Calculated properties

Task: estimate the r²SCAN result for LiSeAsS (Pm, No. 6).
Answer: softest optical mode frequency at q = 0 (negative if unstable) 104.4 cm^-1